Ge dangling bond back-bonded to three Ge atoms near the HfO2/Ge(001) interface, 0.7 Å into the Ge from interface 2, the lower (001) face of Ge against HfO2, total charge +1, reaction: Ge-H + H on an anion → bare Ge + H2
functional: HSE06
remark: one path at one site in one model; the H2 is bound to the site; not checked against measurements
E(initial) w.r.t. isolated neutral DB + gas-phase H2 + hole at E_VBM(Ge): -2.19 eV

a Si dangling bond (backed by two O and one Ge) near the interface of SiO2 on Ge(001), 1.1 Å into the amorphous SiO2 from interface 2, total charge +1, reaction: Si-H + H on an anion → bare Si + H2
functional: HISS
remark: one path at one site in one model; the bonds that change differ from those named; the reactants have a lower arrangement; the same calculation in HSE06 missed its lab check
E(initial) w.r.t. isolated neutral DB + gas-phase H2 + hole at E_VBM(Ge): -0.90 eV

germanium dangling bond with two Ge neighbors and one O neighbor, near the interface between Ge(001) and GeO2, 0.9 Å into the Ge from interface 1, total charge +1, reaction: Ge-H + H on an anion → bare Ge + H2
functional: HISS
remark: one path at one site in one model; the reactants have a lower arrangement; not checked against measurements
E(initial) w.r.t. isolated neutral DB + gas-phase H2 + hole at E_VBM(Ge): -0.78 eV

germanium dangling bond with two Ge neighbors and one O neighbor, near the interface between Ge(001) and Al2O3, 0.9 Å into the Ge from interface 1, the upper (001) face of Ge against Al2O3, total charge +1, reaction: Ge-H + H on an anion → bare Ge + H2
functional: HSE06
remark: one path at one site in one model; the bonds that change differ from those named; not checked against measurements
E(initial) w.r.t. isolated neutral DB + gas-phase H2 + hole at E_VBM(Ge): -1.17 eV
TS energy vs. isolated DB⁰ + H2(g) + h⁺ at the Ge VBM: 0.64 eV